yttrium zirconium antimonide Y₅ZrSb₆ in No. 12; r²SCAN; density of states within about 0.4 eV of the Fermi level 0.260 states/eV per atom
Hf₂InC MAX phase, v_In[0], 32 atoms per supercell; PBEsol; density of states within about 0.4 eV of the Fermi level 0.379 states/eV per atom
W2Mo3S2Se8 in Cm, sheet, 2 layers; r2SCAN+D3(BJ); cleavage energy 0.5 J/m2
A15 Mo₃Sn, Hf_Mo, on 1 of 24 sublattice sites; SOGGA; substitution energy -0.7 eV
KH₃Cu₂P₂O₈F₂ in No. 12, v_H[0] (1-fold site), 36-site supercell, all Δμ = 0 relative to the elemental phases; r²SCAN; formation energy 2.0 eV
LiIr2AgO6 in R3, neutral Li vacancy, 40-atom cell; r2SCAN-L; density of states within about 0.4 eV of the Fermi level 0.705 states/eV per atom
La-Pd-Zn compound La₂Pd₆Zn in No. 164, (0001) slab, 11.7 Å thick film; HSE06 (remark: doubtful: it includes the strain energy of another functional's geometry); surface energy 0.9 J/m2
Li₂CN₂ in No. 139; r²SCAN; calculated band gap 4.1 eV